DFT results

bare CoSi2(111) slab whose topmost trilayer is Si–Co–Si, surface Co atom (bonded to 7 Si, and to Si of the adsorbate; 0.4 Å below the adsorbate-free surface's top heavy atom) beside reacted SiH(NMe2)3 (split into C6H18N3Si (on Co and Si) and H (on Co)), coverage 0.91 per nm² | r2SCAN+rVV10 (remark: other products may be lower) | shortest Co-Si bond distance 2.23 Å | largest bond length d(Co–Si) 2.44 Å | d(Co–Si_ads) 2.20 Å